Task: estimate the r2SCAN result for MoAu2 (space group Immm).
Answer: G 47 GPa and E 129 GPa

Task: estimate the r2SCAN result for LaMoN3 (lanthanum molybdenum nitride) (space group R-3c) (without spin polarization).
Answer: G 55 GPa and E 152 GPa

Task: estimate the r2SCAN+rVV10 result for thortveitite-type magnesium pyroarsenate.
Answer: G 58 GPa and E 149 GPa

Task: estimate the r2SCAN result for lithium hexafluoroniobate (space group R-3).
Answer: G 18.6 GPa and E 37 GPa

Task: estimate the r2SCAN+rVV10 result for PbAuI3 (lead gold iodide) (space group R-3).
Answer: G 5 GPa and E 15 GPa

In the lab, CrN (Fm-3m) shows a Young's modulus of 400 GPa (298 K).
Task: estimate the PBE result for CrN (space group P63/mmc).
Answer: G 231 GPa and E 540 GPa

Q: What does r2SCAN give for GeSiP2N6 (space group C2/c)?
A: The G is 214 GPa and the E is 506 GPa.

Task: estimate the r2SCAN result for BaRuGe4 (barium ruthenium germanide) (space group I4/mcm).
Answer: G 37 GPa and E 94 GPa

Q: What does PBE give for the Li-Ir-Al compound LiIr2Al (space group Fm-3m)?
A: The G is 87 GPa and the E is 227 GPa.

Experimentally, LiI (NaCl structure, Fm-3m) has a shear modulus of 10.89 GPa (polycrystal, 298 K, Voigt-Reuss-Hill average of single-crystal constants, from single-crystal elastic constants) and a Young's modulus of 27.45 GPa (polycrystal, 298 K, Voigt-Reuss-Hill average of single-crystal constants, from single-crystal elastic constants).
Task: estimate the PBE result for lithium iodide (space group I-43m).
Answer: G 2.6 GPa and E 7 GPa

Task: estimate the PBE result for the La-Tb-Mg compound La2Tb3Mg3 (space group Pn-3m).
Answer: G 15 GPa and E 40 GPa

Task: estimate the PBE result for Y2CoAlO6 (yttrium cobalt aluminum oxide) (space group P21/m).
Answer: G 102 GPa and E 261 GPa

Task: estimate the r2SCAN result for RhGe (space group Pnma).
Answer: G 64 GPa and E 170 GPa

Task: estimate the r2SCAN result for WOsGe (tungsten osmium germanide) (space group Pnma).
Answer: G 94 GPa and E 251 GPa

Task: estimate the r2SCAN result for rubidium aluminum molybdate (space group P-3).
Answer: G 21.6 GPa and E 45 GPa

Task: estimate the r2SCAN result for beta-uranium disilicide (space group P6/mmm).
Answer: G 65 GPa and E 162 GPa

Q: What does r2SCAN+rVV10 give for Cs2Hg3Se4 (space group Ibam)?
A: The G is 11 GPa and the E is 29 GPa.

Task: estimate the PBE result for VMnFeSi (vanadium manganese iron silicide) (space group P4/nmm).
Answer: G 147 GPa and E 369 GPa

Q: What does PBE give for Li6B7C5 (space group P-62m)?
A: The G is 105 GPa and the E is 251 GPa.

Q: What does r2SCAN give for Gd2B3 (space group Cmcm)?
A: The G is 76 GPa and the E is 176 GPa.

Q: What does r2SCAN give for SrPd2As2 (strontium palladium arsenide) (space group I4/mmm)?
A: The G is 38 GPa and the E is 99 GPa.

Task: estimate the r2SCAN result for the Co-Ni-Be compound Co2NiBe5 (space group P4/mmm).
Answer: G 132 GPa and E 319 GPa

Q: What does r2SCAN+U give for FeAlO3 (iron aluminum oxide) (space group Pna21)?
A: The G is 91.1 GPa and the E is 237 GPa.

Task: estimate the r2SCAN result for BaP2N4 (space group I-4m2).
Answer: G 32.4 GPa and E 87 GPa